When Y$_{3}$Sc$_{6}$Tl$_{2}$PbC$_{3}$ in P4/mmm, tetragonal is calculated with DFT (r2SCAN), the net magnetic moment μ is 0.00 μ_B/atom.
We ran DFT (r2SCAN) on Zn$_{2}$W$_{3}$O$_{8}$ in P6$_{3}$mc, hexagonal and found that its net magnetic moment μ is 0.00 μ_B/atom.
When LaTaO4 in Pbcm is calculated with r²SCAN+rVV10, the net magnetic moment μ is 0.00 μ_B/atom.
We ran DFT (r2SCAN) on Mg$_{2}$B$_{3}$C in Pmm2, orthorhombic and found that its net magnetic moment μ is 0.00 μ_B/atom.
When InGaN2 in Pna21 is calculated with DFT (LDA), the net magnetic moment μ is 0.00 μ_B/atom.
When Cs$_{4}$PdAu$_{2}$H$_{12}$ in P4/mmm, tetragonal is calculated with r²SCAN+rVV10, the net magnetic moment μ is 0.00 μ_B/atom.
We ran DFT (PBE) on NaYbIn$_{4}$ in P-6m2, hexagonal and found that its net magnetic moment μ is 0.00 μ_B/atom.
When SrBaNa3N in P-3m1, no. 164 is calculated with DFT (r2SCAN), the net magnetic moment μ is 0.00 μ_B/atom.
When NaVO$_{3}$ in R3c, rhombohedral is calculated with DFT (LDA), the net magnetic moment μ is 0.00 μ_B/atom.
When SrCdTlH in P4/nmm is calculated with rev-vdW-DF2, the net magnetic moment μ is 0.00 μ_B/atom.
When TlIrI$_{6}$ in R-3, rhombohedral is calculated with rev-vdW-DF2, the net magnetic moment μ is 0.00 μ_B/atom.
We ran DFT (r2SCAN) on RePdAl2 in Fm-3m and found that its net magnetic moment μ is 0.00 μ_B/atom.
We ran DFT (r2SCAN) on Na4Al3Si3O12Cl in P-43n and found that its net magnetic moment μ is 0.00 μ_B/atom.
When Ca2Te3O8 in C2/c is calculated with hybrid DFT (HSE06), the net magnetic moment μ is 0.00 μ_B/atom.
We ran DFT (r2SCAN) on Mg6Al2Si in P-62m and found that its net magnetic moment μ is 0.00 μ_B/atom.
When SrHgF$_{4}$ in I4/mcm, tetragonal is calculated with DFT (PBEsol), the net magnetic moment μ is 0.00 μ_B/atom.